r2SCAN+rVV10 predicts that Sn3S2Se4 in #12 (C2/m order with 44% unlike pairs) (remark: doubtful: it includes the strain energy of another functional's geometry) has a total energy with respect to the C2/m configuration with 56% unlike-atom pairs of -0.492 meV atom⁻¹.
DFT (LDA) predicts that BiSbSeTe2 in #8 has a total energy with respect to the C2/m configuration with 56% unlike-atom pairs of 0.936 meV atom⁻¹.